Calculated properties

[B3LYP-D4/C-PCM] the third transition state in the aqueous cleavage of the Si-Si bond of Si(SiH3)2(OH)-SiH3 (a cluster model of silicon) by NH2O⁻, 3 further explicit waters, etchant at 1 mol/L, associative path; at this point: H transfer: Si–Si distance to the leaving group = 3.976 Å, imaginary-mode frequency ν_i (magnitude) = 995 cm^-1
[ωB97M-V without VV10//ωB97X-D3(BJ)] gaseous TaCl3(OiPr), name: trichloro(isopropoxo)tantalum (remark: not checked against measurements): rotationally averaged electronic polarisability in the static limit = 19.1 Å3
[HSE06 on r2SCAN geometries] non-crystalline Ga-Zn oxide of metal composition Ga:Zn = 5:1, Ga atom (neighbours O at 1.85, 1.87 and 1.87 Å; H at 1.61 Å; nearest metal Ga at 2.79 Å; 1.61 Å from the defect) at an O vacancy holding one H (charge 0; as H on metal; the missing O was bonded to 2 Ga and 1 Zn; nearest metals Ga at 1.6 Å, Ga at 1.8 Å, Zn at 2.2 Å, Ga at 2.9 Å and Ga at 3.1 Å) (remark: a learned potential made the glass; it may ionize in a larger cell; this form is never the stable one in HSE06): s-projected atomic spin population (PAW sphere) = -0.009 electrons, p component of the local spin magnetization in the PAW sphere = 0.008 electrons, d-projected spin population within the atomic PAW sphere = 0.020 electrons
[transition-state theory on optB88-vdW//r2SCAN+rVV10] amorphous Al2O3 with 7.2 OH per nm², methylsilane adsorbed, 1.11 nm² cell, gas at 10 Pa (remark: not checked against measurements; includes a surface proton's move; one patch of a glass that a learned potential made; the slab has a lower form): log10 of the equilibrium fractional coverage of the molecular (non-dissociated) precursor state at 250 °C, ignoring its reactions = -6.7
[DD-RSH-CAM] cubic dysprosium oxide, Ca incorporated on the Dy sublattice, at the 8a Wyckoff position with 6 O nearest neighbours, average distance 2.28 Å (remark: a lower state may be missing; the host's gap may be too wide; this method missed its lab check; 4f levels left out): E(0/1−) - E_VBM = 1.73 eV, E_CBM - E(0/1−) = 5.00 eV
[transition-state theory on RPBE//r2SCAN+rVV10] otherwise bare Ge(001)-(2×1) strained −1.5% in plane, reaction H* + H* → H2(g) (recombinative desorption) at neighbouring atoms of two dimers in one row (Ge-H and Ge-H), in-plane supercell area 2.48 nm² (remark: r2SCAN+rVV10 missed its lab check on barriers): lg(k/s⁻¹) at 300 °C = 3.1, lg(k/s⁻¹) at 400 °C = 4.6, lg(k/s⁻¹) at 500 °C = 5.8
[DD-r2SCAN] 4H-SiC (space group P63mc), Cl on C's site next to interstitial O, in its lowest form at each charge (remark: not checked against measurements): P_min (q = 0), lowest principal value of the elastic dipole tensor P_ij (P > 0 for expansion) = 22.4 eV, middle principal value of the elastic dipole tensor P_ij at q = 0 (positive = expands the crystal) = 27.8 eV, P_1 in the 0 charge state (elastic dipole principal values ordered P_1 ≥ P_2 ≥ P_3, positive for dilatation of the crystal) = 32.8 eV
[BEEF-vdW on rescaled rev-vdW-DF2 geometries] one iodine atom incorporated on the molybdenum sublattice of Mo3Si at 4.1 Å below the silicon-terminated (110) face (remark: the same calculation in rev-vdW-DF2 missed its lab check on pure metals): substitution energy of I for Mo (I referenced to gas-phase HI minus ½ H2, Mo to solid Mo) = 5.30 eV
[harmonic transition-state theory on optB88-vdW//rev-vdW-DF2] surface reaction CH2C(CH)O(ads) + O(ads) → CH2C(C)O(ads) + OH(ads) on Ru(0001) (remark: the same calculation in rev-vdW-DF2 missed its lab check on barriers): log10 of the site-normalized forward rate constant in s⁻¹ at unit coverages, 200 °C = -2.3, log10 of the site-normalized forward rate constant in s⁻¹ at unit coverages, 300 °C = 0.4, log10 of the site-normalized forward rate constant in s⁻¹ at unit coverages, 400 °C = 2.4, log10 of the site-normalized backward rate constant in s⁻¹ at unit coverages, 300 °C = 4.2
[PBEsol on r2SCAN geometries] sandwich of m-phase HfO2(010) between molybdenum (110) slabs (oxygen content raised by 5.6 atoms per nm²), model's 14 O atoms bonded to two Hf and two Mo in the monoclinic HfO2(010) in a stack (remark: atoms' shifts narrowly missed their lab check; one small model of the interface; the shift's zero is unsure by a few tenths of an eV): mean O 1s core-electron binding energy (CEBE) shift in the initial-state picture, relative to the mean CEBE 3–5.5 Å from the metal in monoclinic HfO2(010) = 0.30 eV, min. initial-state O 1s BE shift vs. the mean line in m-HfO2(010) at 3–5.5 Å from the metal = 0.10 eV, highest initial-state ΔE_B(O 1s) relative to the mean E_B between 3 and 5.5 Å from the metal in monoclinic HfO2(010) = 0.51 eV
[PBE0-D4//rev-vdW-DF2] solid GeH4, molecular crystal, space group P212121, 4 formula units per primitive cell (remark: the same calculation in rev-vdW-DF2 missed its lab check on differences between like compounds; melting and decomposition are ignored): log10 of the vapor pressure in Pa at -175 °C = 0.7, log10 of the vapor pressure in Pa at -125 °C = 4.3, log10 of the vapor pressure in Pa at 25 °C = 7.6, temperature for a sublimation pressure of 1 Torr = 113 K
[HSE06 on r2SCAN+rVV10 geometries] AlN with dual cation substitution by Zn (25%) and Hf (25%) in the layered-hexagonal (h-BN-type) phase, layers held planar, 0 GPa, Al24Zn12Hf12N48 quasirandom supercell, single configuration (remark: this method missed its lab check): calculated band gap (counting any defect levels) = 2.09 eV
[r2SCAN+rVV10] 5-atom palladium nucleus on clean WC(0001) (W-terminated), prior to any reaction with the substrate (remark: this method missed its lab check; a larger cell may hold a lower, longer shape): energy of the heaped or upright form less the flat-lying form = 2.09 eV
[r2SCAN meta-GGA] bcc Mo(110) / Zr-terminated CrB-type ZrSi(010) junction, bottom-up, matched 12:6 in-plane cells, ≤ 1.7% lattice strain, aligned close-packed directions (remark: an idealized interface): lower molybdenum net Bader charge per unit area = -1.1 e/nm², net areal Bader charge of the upper ZrSi layer = 1.1 e/nm²
[rev-vdW-DF2] Ru(chd) adsorbed on Ru/Si-terminated CsCl-type RuSi(110), chd: 1,3-cyclohexadiene: smallest bond length between Ru of the adsorbate and Si of the surface = 2.31 Å, shortest Ru(adsorbate)–Ru(surface) bond length = 2.49 Å, maximum Ru-C bond length within the adsorbate = 2.24 Å, length of the longest C-C bond within the adsorbed species = 1.54 Å
[optB88-vdW//r2SCAN+rVV10] a-WO3 with 4.1 OH/nm² (W native oxide model), MoO2Cl2 adsorbed on a full inhibitor layer of ethanol (bound by EtOH + OH* → C2H5O* + H2O; 3.4 per nm²), in-plane cell area 1.46 nm² (remark: not checked against measurements; one patch of a glass that a learned potential made): molecular adsorption energy (negative if bound) = -0.82 eV